{"compound": "silver lithium chloride AgLiCl2", "space_group": "R-3m", "system": "(10-10) surface, d_slab = 6.4 Å", "method": "LDA", "calculated energy band gap [eV]": 1.2}
{"compound": "Zn5S2Te3(11-20) surface", "space_group": "R3m", "system": "d_slab = 8.2 Å", "method": "PBE0", "calculated energy band gap [eV]": 3.5}
{"compound": "HfSnO4", "space_group": "P21/c", "system": "(001) surface, 8.0 Å film", "method": "GGA-PBEsol", "calculated energy band gap [eV]": 2.3}
{"compound": "GaAl2P2As", "space_group": "P3m1", "method": "HSE06@PBE", "calculated energy band gap [eV]": 2.1}
{"compound": "Rb2S3 (rubidium trisulfide)", "space_group": "Cmc21", "method": "PBE+D3(BJ)", "calculated energy band gap [eV]": 1.3}
{"compound": "Ba3Sr", "space_group": "Fm-3m", "method": "revPBE", "calculated energy band gap [eV]": 0.0}
{"compound": "HfO2", "space_group": "P42/nmc", "system": "(100) surface, 8.8 Å film", "experiment": "bulk HfO2 (phase not stated): band gap = 5.8 eV (approximate)", "method": "PBE0@PBE", "calculated energy band gap [eV]": 5.6}
{"compound": "chromium tin oxide CrSnO4", "space_group": "Cmmm", "method": "HSEsol", "remark": "doubtful: the step to a band edge, which was taken from another method's bands, may not hold here", "calculated energy band gap [eV]": 0.0}
{"compound": "2H-zinc sulfide", "experiment": "band gap = 3.91 eV (2H, 2 K, gap at Gamma)", "method": "GGA-PBEsol", "calculated energy band gap [eV]": 1.9}
{"compound": "InGa3PAs3", "space_group": "Pm", "method": "HSE06@PBE", "calculated energy band gap [eV]": 1.1}
{"compound": "theta-alumina(001) surface", "space_group": "C2/m", "system": "d_slab = 10.9 Å", "experiment": "bulk Al2O3 (θ, C2/m): band gap = 7.4 eV", "method": "GGA-PBEsol", "calculated energy band gap [eV]": 2.8}
{"compound": "Pt2SSe3", "space_group": "Pm", "system": "sheet, 1 layer", "method": "optB88-vdW", "calculated energy band gap [eV]": 1.4}